Computed values

TbScTa2O8 [P2] by r²SCAN (remark: 4f moments left out) -> net spin moment 0.00 μ_B/atom
ThGeO4 [I41/amd] by HSE -> computed energy band gap 5.84 eV
NbO2(ClO2) [P21] by r²SCAN+rVV10 -> min. optical phonon freq. 62 cm^-1, maximum phonon frequency ω_max at Γ (with NAC) 923 cm^-1, total width of the hyperbolic bands 603 cm^-1, lowest polar phonon frequency 92 cm^-1
W3Mn3C [Fd-3m] by r²SCAN -> density 13.54 g/cm^3, ΔE vs. competing phases 68 meV atom⁻¹, cohesive energy per atom 5.87 eV per atom, N(E_F) 0.41 per eV per atom
CaGa2Ge2O8 [P-1] by r²SCAN, averaged at 300 K -> avg. m_h* 6.19 m_0
SrCaGaSbO6 [R3] by r²SCAN -> m_h* along the heaviest direction 2.00 m_0, VB1–VB2 splitting at the VBM 0.76 eV, minimum energy separation to the next conduction band for states near the CBM 3.63 eV, smallest energy separation to the next band among states near the valence band maximum 0.33 eV
BiCdO3 [R3] by vdW-DF3-opt2 -> mean atomic volume 14.6 Å^3/atom
LiMg2Ga [I4/mmm] by r²SCAN -> photon-energy span of the hyperbolic band 0.00 eV, L* colour parameter 85, minimum ħω_p over polarizations 5.42 eV